Computed values

compound; space group; method; remark; theoretical separation of the self-trapped hole level from the CBM (any SOC correction included in the gap) [eV]
LiSi2N3; Cmc21; derived from HSE06, and from the study of self-trapping (r2SCAN+rVV10, with the carrier's self-interaction removed), with any spin-orbit correction; -; 5.27
orthorhombic KSCN; -; derived from HSE06, and from the study of self-trapping (r2SCAN, with the carrier's self-interaction removed), with any spin-orbit correction; -; 4.29
Y2BaO4; Pnma; derived from HSE06, and from the study of self-trapping (r2SCAN, with the carrier's self-interaction removed), with any spin-orbit correction; -; 3.23
(CH7N4)(C3H2O5N5); P-1; derived from HSE06, and from the study of self-trapping (r2SCAN+rVV10, with the carrier's self-interaction removed), with any spin-orbit correction; -; 1.58
Mg3NF3; Pmmm; derived from HSE06, and from the study of self-trapping (r2SCAN, with the carrier's self-interaction removed), with any spin-orbit correction; -; 1.89
K2S2; P-62m; derived from HSE06, and from the study of self-trapping (r2SCAN+rVV10, with the carrier's self-interaction removed), with any spin-orbit correction; -; 1.68
Li2MgGeO4; Pc; derived from HSE06, and from the study of self-trapping (r2SCAN, with the carrier's self-interaction removed), with any spin-orbit correction; -; 3.58
GaInO3 II; -; derived from HSE06, and from the study of self-trapping (r2SCAN+rVV10, with the carrier's self-interaction removed), with any spin-orbit correction; -; 1.84
cubic TiSrO3; -; derived from HSE06, and from the study of self-trapping (r2SCAN, with the carrier's self-interaction removed), with any spin-orbit correction; -; 2.44
Ti3SnO7; P21; derived from HSE06, and from the study of self-trapping (r2SCAN, with the carrier's self-interaction removed), with any spin-orbit correction; -; 1.03
NbTaO5; Pnma; derived from HSE06, and from the study of self-trapping (r2SCAN, with the carrier's self-interaction removed), with any spin-orbit correction; -; 2.01
CdLi2GeS4; Pmn21; derived from HSE06, and from the study of self-trapping (r2SCAN, with the carrier's self-interaction removed), with any spin-orbit correction; -; 2.63
Zn2GeS4; I-42m; derived from HSE06, and from the study of self-trapping (r2SCAN, with the carrier's self-interaction removed), with any spin-orbit correction; -; 2.97
Bi2Ge2O7; C2/m; derived from HSE06, and from the study of self-trapping (r2SCAN, with the carrier's self-interaction removed), with any spin-orbit correction; -; 1.71
delafossite CuSmO2; -; derived from HSE06, and from the study of self-trapping (r2SCAN, with the carrier's self-interaction removed), with any spin-orbit correction; 4f levels left out; 2.85
SnSrO2; Pmmn; derived from HSE06, and from the study of self-trapping (r2SCAN+rVV10, with the carrier's self-interaction removed), with any spin-orbit correction; -; 1.34
clinopyroxene MgGeO3; C2/c; derived from HSE06, and from the study of self-trapping (r2SCAN, with the carrier's self-interaction removed), with any spin-orbit correction; -; 2.59
ZnBaO2; P3121; derived from HSE06, and from the study of self-trapping (r2SCAN+rVV10, with the carrier's self-interaction removed), with any spin-orbit correction; -; 3.19
Si2N3H; Cmc21; derived from HSE06, and from the study of self-trapping (r2SCAN+rVV10, with the carrier's self-interaction removed), with any spin-orbit correction; -; 5.67
Ta7LaO19; P-6c2; derived from HSE06, and from the study of self-trapping (r2SCAN, with the carrier's self-interaction removed), with any spin-orbit correction; -; 2.72
MgCd3C4O12; R-3; derived from HSE06, and from the study of self-trapping (r2SCAN+rVV10, with the carrier's self-interaction removed), with any spin-orbit correction; -; 3.73
zinc-blende MgO; -; derived from HSE06, and from the study of self-trapping (r2SCAN+rVV10, with the carrier's self-interaction removed), with any spin-orbit correction; -; 3.74
olivine-type MgLiAsO4; -; derived from HSE06, and from the study of self-trapping (r2SCAN, with the carrier's self-interaction removed), with any spin-orbit correction; -; 3.78
Li3BN2; P42/mnm; derived from HSE06, and from the study of self-trapping (r2SCAN, with the carrier's self-interaction removed), with any spin-orbit correction; -; 3.52